Simulation summary

When B on C's site next to Be on Si's site in 4H-SiC (P63mc) (4H polytype, charge -2, spin 1/2, on the hexagonal site of Si and the quasi-cubic site of C, about Cs symmetry, nucleus: C with 3 Si at 1.84 to 1.85 Å and 1 Be at 1.85 Å, 3.11 Å from the atom with the most spin, mean of 2 alike) is calculated with DFT-HSE06, the ¹³C hyperfine A-tensor eigenvalue closest to zero is 10.2 MHz, the ¹³C hyperfine principal value A2 (intermediate in magnitude) is 10.4 MHz, the ¹³C hyperfine principal value Azz (largest in magnitude) is 22.0 MHz and the part of the ¹³C hyperfine constant a_iso due to core-electron spin polarization is -3.60 MHz.